[anisotropic Eliashberg theory in r²SCAN] ScSe in P63/mmc: anisotropic Eliashberg Tc (r2SCAN, with any spin-orbit correction) = 0.0 K
[r²SCAN+rVV10] Ga2HgSe2 in R-3m: density = 6.28 g/cm^3, formation energy ΔEcp relative to the most competing phases = 49 meV/atom, cohesive energy = 2.93 eV atom⁻¹
[r²SCAN+D4] TiTaBi2 in P4mm: magnetic moment = 0.0 Bohr magnetons per atom
[Meep, on r²SCAN+D4 with the gap of HSE06] Ac2HPO2 in Cmcm: WGP extinction ratio at 193 nm = 36.7 dB, optical transmission through the wire-grid polarizer (WGP) at 193 nm = 24 %
[r²SCAN+U] Ca4VO5 in I4/m: shear modulus G = 86 GPa, elastic modulus (E) = 209 GPa
[HSE06+D3] BiAsO3 in P21/c: calculated band gap Eg = 3.6 eV
[Meep, on r²SCAN+rVV10] chalcopyrite GaLiTe2 in I-42d, gap: own, wavelength: 248, period: 100, width: 30, height: 150: WGP extinction ratio at 248 nm = 44.0 dB, optical transmission through the wire-grid polarizer (WGP) at 248 nm = 41 %
[r²SCAN] FeGe in Pnma: upshift of the highest-wavenumber Raman line at 1% compressive linear strain = 16.3 cm⁻¹